Relaxed structures from a DFT study of the etch step (*N)2(*NH)Si(OCH3) + HF(g) + H2O(g) → (*N)2(*NH)SiF + CH3OH(g) + H2O(g) (HF replacing OCH3, with H2O as the proton's relay) on β-Si3N4(0001) with 6.0 NH2 and 6.0 NH per nm²

They can include metastable forms, forms that only their symmetry keeps from distorting, and reference structures, such as a clean host or a free molecule. Many lattices were held, and may come from another functional. Learned potentials proposed many of the starting structures, and made any amorphous part.

A slab (1 C, 1 F, 49 H, 68 N, 2 O and 45 Si atoms), relaxed in r2SCAN+rVV10 with the first 60 atoms held:
166
Lattice="13.1581 0 0 -6.5791 11.3953 0 0 0 25" pbc="T T F"
H 10.907 0.976 6
H 6.859 1.361 6
H 1.971 1.461 6
H 4.328 4.775 6
H 0.28 5.159 6
H 8.55 5.26 6
H -2.251 8.573 6
H 6.859 8.958 6
H 1.971 9.058 6
H 4.546 1.866 6.36
H -0.657 2.727 6.36
H 9.269 3.005 6.359
H -2.033 5.664 6.36
H 5.922 6.525 6.36
H 2.689 6.803 6.359
H 4.546 9.463 6.36
H -0.657 10.323 6.36
H -3.89 10.602 6.359
N 8.772 0 7.197
Si 10.487 0.212 7.197
Si 7.731 1.379 7.197
Si 1.52 2.207 7.197
N -0.203 2.392 7.197
N 4.609 2.426 7.197
N 8.752 2.779 7.197
N 2.193 3.798 7.197
Si 3.908 4.011 7.197
Si 1.152 5.177 7.197
Si 8.099 6.006 7.197
N -1.97 6.225 7.197
N 6.376 6.191 7.197
N 2.173 6.577 7.197
N -4.386 7.597 7.197
Si -2.672 7.809 7.197
Si 7.731 8.975 7.197
Si 1.52 9.804 7.197
N -0.203 9.989 7.197
N 4.609 10.023 7.197
N -4.406 10.375 7.197
N 4.386 0 8.649
N 10.985 1.02 8.649
N 1.97 1.372 8.649
N 6.783 1.406 8.649
Si 5.059 1.591 8.649
Si -1.152 2.42 8.649
Si 9.251 3.586 8.649
N -2.193 3.799 8.649
N 4.406 4.818 8.649
N 0.203 5.205 8.649
N 8.549 5.171 8.649
Si -1.52 5.389 8.649
Si 5.427 6.218 8.649
Si 2.672 7.384 8.649
N 4.386 7.597 8.649
N -2.173 8.617 8.649
N 1.97 8.969 8.649
N 6.782 9.003 8.649
Si 5.059 9.188 8.649
Si -1.152 10.017 8.649
Si -3.908 11.183 8.649
N 8.775 0.002 10.134
Si 10.498 0.198 10.104
Si 7.744 1.39 10.086
Si 1.509 2.212 10.096
N -0.218 2.388 10.098
N 4.618 2.419 10.091
N 8.765 2.791 10.096
N 2.194 3.802 10.127
Si 3.914 4.003 10.102
Si 1.159 5.192 10.102
Si 8.084 6.007 10.099
N -1.959 6.212 10.094
N 6.359 6.184 10.095
N 2.18 6.594 10.096
N 8.771 7.593 10.116
Si -2.667 7.8 10.106
Si 7.735 8.979 10.1
Si 1.506 9.803 10.105
N -0.217 9.993 10.096
N 4.618 10.008 10.097
N -4.403 10.385 10.096
N 1.971 1.387 11.548
N 6.791 1.428 11.54
Si 5.064 1.584 11.544
N 6.79 8.99 11.547
N 4.384 0.006 11.618
N 10.994 0.999 11.564
Si -1.159 2.406 11.564
Si 9.255 3.612 11.552
N 4.418 4.793 11.562
N 0.22 5.215 11.556
N 8.531 5.172 11.551
Si -1.501 5.394 11.559
Si 5.421 6.204 11.561
Si 2.666 7.405 11.559
N 4.385 7.591 11.65
N -2.182 8.608 11.554
N 1.957 8.981 11.561
Si 5.078 9.176 11.557
Si -1.172 10.005 11.554
Si -3.91 11.192 11.554
N -2.185 3.799 11.654
Si 7.769 1.35 12.939
N 4.577 2.441 12.948
N 8.761 2.729 12.94
N 6.427 6.205 12.945
N -2.001 6.262 12.936
N 2.174 6.529 12.941
N 4.562 10.039 12.942
N -0.16 10.053 12.921
N -4.423 10.33 12.926
Si 10.486 0.215 13.026
Si 1.54 2.224 12.985
N -0.153 2.415 12.956
Si 3.903 4.02 13.024
Si 1.146 5.168 13.02
Si 8.129 6.02 13.013
Si -2.679 7.833 13.043
Si 7.725 8.966 13.015
Si 1.518 9.797 13.033
N -4.389 7.607 13.129
N 2.197 3.801 13.173
N 2.192 11.392 13.179
H 4.209 1.794 13.646
H 9.537 2.65 13.602
H -0.473 3.132 13.613
H -2.416 5.633 13.625
H 2.93 6.487 13.626
H 6.103 6.905 13.616
H 4.152 9.411 13.636
H -0.662 10.369 13.754
H -4.21 10.826 13.786
O 2.074 1.333 14.272
N 10.896 1.127 14.435
H 6.324 2.451 14.438
N 4.348 4.913 14.429
N 0.146 5.071 14.424
N 8.72 5.215 14.416
N 6.745 8.891 14.432
N 6.775 1.535 14.452
H 5.312 5.194 14.543
H 1.773 8.024 14.546
N -2.147 8.489 14.533
N 2.053 8.992 14.456
H 11.873 1.353 14.564
H 8.46 4.263 14.615
H -0.539 5.8 14.574
H 6.087 9.642 14.59
H 5.955 0.808 14.677
H -1.141 8.443 14.653
H -2.425 9.43 14.795
F -1.558 11.321 15.142
H 8.816 5.782 15.248
H 10.485 0.764 15.287
H 7.391 1.454 15.264
H 3.919 4.634 15.3
H 0.634 4.838 15.279
H 7.262 8.67 15.274
H 1.808 9.516 15.295
C 2.02 1.778 15.613
H 2.285 2.84 15.693
H 1.014 1.64 16.031
H -0.32 10.933 16.147
H 2.735 1.188 16.191
O 0.585 10.887 16.553
H 0.442 10.626 17.466

A slab (1 C, 46 H, 68 N, 1 O and 45 Si atoms), relaxed in r2SCAN+rVV10 with the first 60 atoms held:
161
Lattice="13.1581 0 0 -6.5791 11.3953 0 0 0 25" pbc="T T F"
H 10.907 0.976 6
H 6.859 1.361 6
H 1.971 1.461 6
H 4.328 4.775 6
H 0.28 5.159 6
H 8.55 5.26 6
H -2.251 8.573 6
H 6.859 8.958 6
H 1.971 9.058 6
H 4.546 1.866 6.36
H -0.657 2.727 6.36
H 9.269 3.005 6.359
H -2.033 5.664 6.36
H 5.922 6.525 6.36
H 2.689 6.803 6.359
H 4.546 9.463 6.36
H -0.657 10.323 6.36
H -3.89 10.602 6.359
N 8.772 0 7.197
Si 10.487 0.212 7.197
Si 7.731 1.379 7.197
Si 1.52 2.207 7.197
N -0.203 2.392 7.197
N 4.609 2.426 7.197
N 8.752 2.779 7.197
N 2.193 3.798 7.197
Si 3.908 4.011 7.197
Si 1.152 5.177 7.197
Si 8.099 6.006 7.197
N -1.97 6.225 7.197
N 6.376 6.191 7.197
N 2.173 6.577 7.197
N -4.386 7.597 7.197
Si -2.672 7.809 7.197
Si 7.731 8.975 7.197
Si 1.52 9.804 7.197
N -0.203 9.989 7.197
N 4.609 10.023 7.197
N -4.406 10.375 7.197
N 4.386 0 8.649
N 10.985 1.02 8.649
N 1.97 1.372 8.649
N 6.783 1.406 8.649
Si 5.059 1.591 8.649
Si -1.152 2.42 8.649
Si 9.251 3.586 8.649
N -2.193 3.799 8.649
N 4.406 4.818 8.649
N 0.203 5.205 8.649
N 8.549 5.171 8.649
Si -1.52 5.389 8.649
Si 5.427 6.218 8.649
Si 2.672 7.384 8.649
N 4.386 7.597 8.649
N -2.173 8.617 8.649
N 1.97 8.969 8.649
N 6.782 9.003 8.649
Si 5.059 9.188 8.649
Si -1.152 10.017 8.649
Si -3.908 11.183 8.649
N 8.773 0.002 10.132
Si 10.494 0.201 10.102
Si 7.74 1.393 10.101
Si 1.509 2.212 10.095
N -0.217 2.39 10.098
N 4.618 2.417 10.093
N 8.763 2.793 10.096
N 2.192 3.801 10.13
Si 3.914 4.002 10.101
Si 1.158 5.192 10.102
Si 8.085 6.006 10.099
N -1.96 6.214 10.093
N 6.359 6.185 10.094
N 2.179 6.592 10.095
N 8.772 7.594 10.116
Si -2.668 7.8 10.102
Si 7.735 8.979 10.099
Si 1.505 9.807 10.101
N -0.219 9.99 10.094
N 4.616 10.01 10.094
N -4.398 10.385 10.1
N 6.786 8.983 11.543
N 4.39 0.008 11.638
N 10.995 1.003 11.558
N 1.972 1.387 11.552
N 6.797 1.425 11.555
Si 5.078 1.59 11.55
Si -1.164 2.411 11.56
Si 9.247 3.607 11.557
N 4.408 4.803 11.556
N 0.215 5.219 11.556
N 8.533 5.177 11.551
Si -1.506 5.395 11.557
Si 5.418 6.208 11.557
Si 2.666 7.404 11.555
N 4.383 7.594 11.648
N -2.185 8.611 11.552
N 1.953 8.977 11.554
Si 5.074 9.18 11.552
Si -1.168 10.004 11.555
Si -3.906 11.193 11.558
N -2.19 3.802 11.653
N 4.558 2.46 12.933
N 8.75 2.732 12.939
N 6.423 6.207 12.941
N -2.004 6.269 12.935
N 2.168 6.537 12.941
N -0.156 10.024 12.93
N 4.564 10.048 12.935
N -4.439 10.341 12.934
Si 10.477 0.224 13.018
Si 7.727 1.367 13.016
Si 1.537 2.241 12.975
N -0.155 2.427 12.951
Si 3.897 4.035 13.02
Si 1.137 5.18 13.02
Si 8.123 6.017 13.013
Si -2.687 7.834 13.035
Si 7.716 8.965 13.01
Si 1.535 9.81 13.016
N -4.394 7.611 13.138
N 8.772 0.003 13.181
N 2.19 3.814 13.18
H 9.502 2.697 13.628
H -0.48 3.146 13.602
H -2.409 5.64 13.63
H 2.925 6.495 13.624
H 6.087 6.888 13.623
H 4.151 9.414 13.62
H -0.505 10.681 13.628
H 4.239 1.821 13.656
H -4.4 10.922 13.766
O 2.027 1.352 14.3
N 10.915 1.129 14.424
N 6.726 1.306 14.429
N 4.337 4.928 14.428
N 0.14 5.092 14.428
N 8.703 5.208 14.419
N 6.738 8.91 14.43
N 2.091 8.98 14.427
H 11.896 1.342 14.544
N -2.175 8.528 14.523
H -1.186 8.752 14.54
H 6.125 2.104 14.59
H 8.387 4.27 14.616
H 5.314 5.148 14.565
H -0.533 5.832 14.58
H 1.768 8.032 14.563
H 6.066 9.652 14.569
H -2.686 9.355 14.807
H 10.497 0.797 15.283
H 7.236 1.069 15.271
H 3.886 4.646 15.288
H 0.636 4.864 15.28
H 8.78 5.777 15.252
H 7.241 8.689 15.279
H 2.014 9.519 15.281
C 1.716 1.819 15.599
H 0.665 2.127 15.68
H 2.345 2.676 15.873
H 1.895 1.007 16.309

A slab (1 C, 1 F, 49 H, 68 N, 2 O and 45 Si atoms), relaxed in r2SCAN+rVV10 with the first 60 atoms held:
166
Lattice="13.1581 0 0 -6.5791 11.3953 0 0 0 25" pbc="T T F"
H 10.907 0.976 6
H 6.859 1.361 6
H 1.971 1.461 6
H 4.328 4.775 6
H 0.28 5.159 6
H 8.55 5.26 6
H -2.251 8.573 6
H 6.859 8.958 6
H 1.971 9.058 6
H 4.546 1.866 6.36
H -0.657 2.727 6.36
H 9.269 3.005 6.359
H -2.033 5.664 6.36
H 5.922 6.525 6.36
H 2.689 6.803 6.359
H 4.546 9.463 6.36
H -0.657 10.323 6.36
H -3.89 10.602 6.359
N 8.772 0 7.197
Si 10.487 0.212 7.197
Si 7.731 1.379 7.197
Si 1.52 2.207 7.197
N -0.203 2.392 7.197
N 4.609 2.426 7.197
N 8.752 2.779 7.197
N 2.193 3.798 7.197
Si 3.908 4.011 7.197
Si 1.152 5.177 7.197
Si 8.099 6.006 7.197
N -1.97 6.225 7.197
N 6.376 6.191 7.197
N 2.173 6.577 7.197
N -4.386 7.597 7.197
Si -2.672 7.809 7.197
Si 7.731 8.975 7.197
Si 1.52 9.804 7.197
N -0.203 9.989 7.197
N 4.609 10.023 7.197
N -4.406 10.375 7.197
N 4.386 0 8.649
N 10.985 1.02 8.649
N 1.97 1.372 8.649
N 6.783 1.406 8.649
Si 5.059 1.591 8.649
Si -1.152 2.42 8.649
Si 9.251 3.586 8.649
N -2.193 3.799 8.649
N 4.406 4.818 8.649
N 0.203 5.205 8.649
N 8.549 5.171 8.649
Si -1.52 5.389 8.649
Si 5.427 6.218 8.649
Si 2.672 7.384 8.649
N 4.386 7.597 8.649
N -2.173 8.617 8.649
N 1.97 8.969 8.649
N 6.782 9.003 8.649
Si 5.059 9.188 8.649
Si -1.152 10.017 8.649
Si -3.908 11.183 8.649
N 8.774 0 10.13
Si 10.494 0.202 10.103
Si 7.739 1.389 10.101
Si 1.509 2.214 10.093
N -0.218 2.386 10.099
N 4.618 2.414 10.096
N 8.765 2.787 10.093
N 2.193 3.801 10.115
Si 3.914 4.001 10.104
Si 1.159 5.189 10.098
Si 8.089 6.005 10.101
N -1.963 6.209 10.095
N 6.363 6.194 10.098
N 2.178 6.592 10.093
N -4.385 7.599 10.124
Si -2.663 7.795 10.104
Si 7.74 8.984 10.088
Si 1.505 9.806 10.101
N -0.22 9.989 10.097
N 4.616 10.009 10.095
N -4.404 10.391 10.096
N 1.968 1.386 11.541
N 0.214 5.214 11.548
N 8.558 5.176 11.543
N 6.784 9.007 11.543
N 11.002 0.99 11.565
N 6.793 1.408 11.552
Si 5.075 1.586 11.557
Si -1.15 2.397 11.571
Si 9.254 3.598 11.555
N 4.406 4.804 11.557
Si -1.504 5.383 11.559
Si 5.42 6.201 11.563
Si 2.661 7.398 11.555
N -2.17 8.598 11.557
N 1.954 8.975 11.555
Si 5.06 9.176 11.551
Si -1.167 10.002 11.559
Si -3.914 11.204 11.555
N -2.181 3.788 11.66
N 4.381 7.592 11.65
N -2.196 11.394 11.652
N 4.57 2.461 12.936
N 8.744 2.721 12.927
N 6.439 6.189 12.924
N -1.995 6.252 12.944
N 2.159 6.538 12.941
Si 7.773 8.929 12.942
N -0.17 9.996 12.947
N -4.427 10.326 12.93
Si 10.465 0.225 13.024
Si 7.72 1.36 13.016
Si 1.562 2.229 12.99
N -0.14 2.387 12.969
Si 3.907 4.035 13.032
Si 1.143 5.166 13.008
Si 8.129 5.978 13.022
Si -2.667 7.821 13.03
Si 1.522 9.797 13.019
N 4.562 10.032 12.962
N 2.198 3.813 13.126
N 8.779 7.579 13.144
N 2.185 11.384 13.172
H 9.477 2.708 13.635
H -0.455 3.114 13.617
H -2.429 5.624 13.626
H 2.924 6.475 13.616
H 4.031 9.403 13.577
H -0.522 10.653 13.644
H 4.266 1.839 13.68
H -3.705 10.331 13.652
H 6.03 6.508 13.802
H 5.961 9.68 14.221
O 2.135 1.434 14.318
N 10.883 1.131 14.427
N 6.729 1.295 14.431
N 0.151 5.051 14.417
N 8.731 5.186 14.422
N 2.116 8.977 14.417
N 6.761 9.062 14.439
N 4.265 4.905 14.463
N -2.309 8.711 14.459
H 11.838 1.426 14.561
H 6.131 2.09 14.613
H 8.37 4.265 14.624
H -0.526 5.782 14.586
H 1.823 8.021 14.566
H -1.343 8.893 14.69
H 5.161 5.23 14.8
H 0.468 0.328 14.876
H 6.404 8.118 14.902
H 3.638 4.731 15.235
H 8.71 5.78 15.247
H 7.339 9.482 15.166
C 1.346 0.819 15.307
H 10.445 0.84 15.29
H 7.231 1.028 15.269
H 0.646 4.797 15.262
H -2.845 8.394 15.263
H 2.092 9.514 15.274
F 6.157 6.952 15.609
H 1.954 0.067 15.824
H 1.006 1.554 16.05
H 7.554 7.276 16.274
O 8.468 7.594 16.527
H 8.512 7.492 17.481

A slab (1 C, 46 H, 68 N, 1 O and 45 Si atoms), relaxed in r2SCAN+rVV10 with the first 60 atoms held:
161
Lattice="13.1581 0 0 -6.5791 11.3953 0 0 0 25" pbc="T T F"
H 10.907 0.976 6
H 6.859 1.361 6
H 1.971 1.461 6
H 4.328 4.775 6
H 0.28 5.159 6
H 8.55 5.26 6
H -2.251 8.573 6
H 6.859 8.958 6
H 1.971 9.058 6
H 4.546 1.866 6.36
H -0.657 2.727 6.36
H 9.269 3.005 6.359
H -2.033 5.664 6.36
H 5.922 6.525 6.36
H 2.689 6.803 6.359
H 4.546 9.463 6.36
H -0.657 10.323 6.36
H -3.89 10.602 6.359
N 8.772 0 7.197
Si 10.487 0.212 7.197
Si 7.731 1.379 7.197
Si 1.52 2.207 7.197
N -0.203 2.392 7.197
N 4.609 2.426 7.197
N 8.752 2.779 7.197
N 2.193 3.798 7.197
Si 3.908 4.011 7.197
Si 1.152 5.177 7.197
Si 8.099 6.006 7.197
N -1.97 6.225 7.197
N 6.376 6.191 7.197
N 2.173 6.577 7.197
N -4.386 7.597 7.197
Si -2.672 7.809 7.197
Si 7.731 8.975 7.197
Si 1.52 9.804 7.197
N -0.203 9.989 7.197
N 4.609 10.023 7.197
N -4.406 10.375 7.197
N 4.386 0 8.649
N 10.985 1.02 8.649
N 1.97 1.372 8.649
N 6.783 1.406 8.649
Si 5.059 1.591 8.649
Si -1.152 2.42 8.649
Si 9.251 3.586 8.649
N -2.193 3.799 8.649
N 4.406 4.818 8.649
N 0.203 5.205 8.649
N 8.549 5.171 8.649
Si -1.52 5.389 8.649
Si 5.427 6.218 8.649
Si 2.672 7.384 8.649
N 4.386 7.597 8.649
N -2.173 8.617 8.649
N 1.97 8.969 8.649
N 6.782 9.003 8.649
Si 5.059 9.188 8.649
Si -1.152 10.017 8.649
Si -3.908 11.183 8.649
N 8.773 0 10.132
Si 10.494 0.2 10.102
Si 7.738 1.39 10.101
Si 1.509 2.212 10.095
N -0.218 2.389 10.099
N 4.616 2.413 10.094
N 8.762 2.79 10.094
N 2.193 3.802 10.12
Si 3.914 4 10.099
Si 1.159 5.191 10.099
Si 8.087 6.006 10.101
N -1.964 6.209 10.095
N 6.362 6.19 10.093
N 2.181 6.592 10.095
N -4.386 7.597 10.13
Si -2.665 7.796 10.102
Si 7.737 8.986 10.101
Si 1.505 9.805 10.101
N -0.22 9.99 10.095
N 4.618 10.01 10.095
N -4.403 10.39 10.095
N 1.965 1.386 11.544
N 10.992 1 11.56
N 6.79 1.417 11.553
Si 5.069 1.583 11.554
Si -1.155 2.4 11.567
Si 9.251 3.598 11.556
N 4.416 4.801 11.551
N 0.214 5.219 11.551
N 8.539 5.172 11.553
Si -1.505 5.385 11.557
Si 5.42 6.206 11.555
Si 2.668 7.402 11.556
N 4.386 7.596 11.649
N -2.169 8.599 11.555
N 1.951 8.974 11.555
N 6.792 9.007 11.552
Si 5.075 9.184 11.557
Si -1.168 10.005 11.556
Si -3.92 11.197 11.559
N -2.185 3.792 11.659
N -2.199 11.393 11.65
N 4.555 2.452 12.935
N 8.749 2.723 12.934
N 6.424 6.208 12.936
N -2.012 6.253 12.938
N 2.169 6.533 12.94
N -0.164 10.012 12.938
N 4.562 10.05 12.943
N -4.432 10.324 12.93
Si 10.467 0.226 13.02
Si 7.719 1.362 13.014
Si 1.551 2.226 12.995
N -0.148 2.393 12.963
Si 3.898 4.03 13.013
Si 1.145 5.169 13.009
Si 8.119 6.002 13.016
Si -2.682 7.827 13.02
Si 7.72 8.95 13.015
Si 1.53 9.803 13.017
N 2.196 3.811 13.135
N 8.773 7.591 13.178
N 2.184 11.392 13.177
H 9.507 2.668 13.617
H -0.47 3.108 13.621
H -2.433 5.621 13.621
H 2.929 6.478 13.621
H 6.095 6.899 13.614
H 4.129 9.415 13.615
H -0.507 10.685 13.624
H 4.215 1.823 13.659
H -3.738 10.369 13.674
O 2.104 1.45 14.342
N 10.879 1.143 14.424
N 6.721 1.301 14.427
N 4.328 4.923 14.426
N 0.148 5.068 14.417
N 8.681 5.17 14.424
N -2.244 8.719 14.434
N 6.707 8.84 14.413
N 2.096 8.976 14.425
H 6.015 9.565 14.545
H 11.849 1.387 14.566
H 6.093 2.078 14.582
H 8.371 4.217 14.555
H 5.306 5.143 14.557
H -0.523 5.809 14.57
H 1.792 8.021 14.559
H -1.261 8.912 14.572
H 0.513 0.165 14.73
C 1.299 0.722 15.245
H 10.447 0.823 15.281
H 7.222 1.064 15.273
H 3.902 4.583 15.279
H 0.646 4.831 15.265
H 8.608 5.705 15.279
H -2.673 8.376 15.284
H 7.205 8.645 15.272
H 2.031 9.511 15.281
H 1.931 0.002 15.775
H 0.845 1.397 15.985

A slab (1 C, 1 F, 49 H, 68 N, 2 O and 45 Si atoms), relaxed in r2SCAN+rVV10 with the first 60 atoms held:
166
Lattice="13.1581 0 0 -6.5791 11.3953 0 0 0 25" pbc="T T F"
H 10.907 0.976 6
H 6.859 1.361 6
H 1.971 1.461 6
H 4.328 4.775 6
H 0.28 5.159 6
H 8.55 5.26 6
H -2.251 8.573 6
H 6.859 8.958 6
H 1.971 9.058 6
H 4.546 1.866 6.36
H -0.657 2.727 6.36
H 9.269 3.005 6.359
H -2.033 5.664 6.36
H 5.922 6.525 6.36
H 2.689 6.803 6.359
H 4.546 9.463 6.36
H -0.657 10.323 6.36
H -3.89 10.602 6.359
N 8.772 0 7.197
Si 10.487 0.212 7.197
Si 7.731 1.379 7.197
Si 1.52 2.207 7.197
N -0.203 2.392 7.197
N 4.609 2.426 7.197
N 8.752 2.779 7.197
N 2.193 3.798 7.197
Si 3.908 4.011 7.197
Si 1.152 5.177 7.197
Si 8.099 6.006 7.197
N -1.97 6.225 7.197
N 6.376 6.191 7.197
N 2.173 6.577 7.197
N -4.386 7.597 7.197
Si -2.672 7.809 7.197
Si 7.731 8.975 7.197
Si 1.52 9.804 7.197
N -0.203 9.989 7.197
N 4.609 10.023 7.197
N -4.406 10.375 7.197
N 4.386 0 8.649
N 10.985 1.02 8.649
N 1.97 1.372 8.649
N 6.783 1.406 8.649
Si 5.059 1.591 8.649
Si -1.152 2.42 8.649
Si 9.251 3.586 8.649
N -2.193 3.799 8.649
N 4.406 4.818 8.649
N 0.203 5.205 8.649
N 8.549 5.171 8.649
Si -1.52 5.389 8.649
Si 5.427 6.218 8.649
Si 2.672 7.384 8.649
N 4.386 7.597 8.649
N -2.173 8.617 8.649
N 1.97 8.969 8.649
N 6.782 9.003 8.649
Si 5.059 9.188 8.649
Si -1.152 10.017 8.649
Si -3.908 11.183 8.649
N 8.775 0.001 10.138
Si 10.498 0.199 10.104
Si 7.742 1.39 10.088
Si 1.511 2.215 10.093
N -0.218 2.387 10.099
N 4.619 2.418 10.092
N 8.764 2.79 10.097
N 2.194 3.805 10.117
Si 3.915 4.004 10.103
Si 1.16 5.193 10.1
Si 8.085 6.007 10.099
N -1.963 6.21 10.095
N 6.36 6.186 10.094
N 2.18 6.596 10.098
N 8.771 7.594 10.117
Si -2.667 7.798 10.105
Si 7.736 8.98 10.1
Si 1.506 9.803 10.104
N -0.216 9.992 10.096
N 4.619 10.009 10.097
N -4.404 10.385 10.095
N 1.976 1.39 11.537
N 6.788 1.42 11.542
Si 5.057 1.579 11.546
N 10.992 0.999 11.566
Si -1.154 2.404 11.567
Si 9.256 3.611 11.553
N 4.419 4.793 11.562
N 0.218 5.217 11.553
N 8.534 5.173 11.551
Si -1.501 5.392 11.559
Si 5.422 6.202 11.561
Si 2.67 7.403 11.562
N -2.178 8.601 11.555
N 1.958 8.981 11.562
N 6.795 9.001 11.551
Si 5.081 9.178 11.557
Si -1.174 10.001 11.552
Si -3.916 11.196 11.552
N -2.199 11.393 11.618
N -2.183 3.796 11.658
N 4.389 7.593 11.651
Si 7.764 1.35 12.942
N 4.562 2.431 12.946
N 8.757 2.726 12.938
N 6.43 6.206 12.942
N -1.998 6.256 12.94
N 2.175 6.531 12.947
N -0.161 10.046 12.923
N 4.563 10.041 12.944
N -4.429 10.333 12.927
Si 10.485 0.217 13.027
Si 1.55 2.223 12.983
N -0.149 2.399 12.964
Si 3.903 4.017 13.027
Si 1.149 5.165 13.014
Si 8.13 6.018 13.014
Si -2.674 7.826 13.044
Si 7.728 8.962 13.019
Si 1.516 9.797 13.028
N 2.196 3.803 13.133
N -4.384 7.605 13.135
N 2.19 11.39 13.198
H 9.528 2.657 13.607
H -0.458 3.129 13.613
H -2.413 5.626 13.628
H 2.931 6.467 13.632
H 6.101 6.894 13.622
H 4.145 9.405 13.625
H 4.2 1.795 13.657
H -0.667 10.368 13.749
H -4.029 10.719 13.776
O 2.114 1.374 14.275
N 10.893 1.136 14.433
N 6.757 1.527 14.445
H 6.222 2.4 14.39
N 4.343 4.887 14.448
N 0.157 5.056 14.424
N 8.721 5.21 14.418
N 6.739 8.87 14.429
N 2.067 8.977 14.44
H 11.864 1.392 14.546
H 5.317 5.156 14.508
N -2.137 8.486 14.532
H 8.417 4.272 14.626
H -0.529 5.781 14.586
H 1.794 8.01 14.557
H 6.062 9.603 14.585
H 5.96 0.766 14.688
H -1.133 8.418 14.653
H -2.396 9.429 14.806
F 4.9 0.009 15.041
H 0.638 0.293 15.246
H 8.801 5.785 15.246
H 10.508 0.77 15.294
H 7.37 1.582 15.256
H 4.074 4.378 15.286
H 0.671 4.835 15.268
H 7.241 8.636 15.277
H 1.98 9.497 15.303
C 1.372 1.087 15.439
H 0.848 1.974 15.82
H 4.483 1.338 15.965
H 2.069 0.746 16.209
O 4.454 2.227 16.396
H 4.383 2.042 17.336
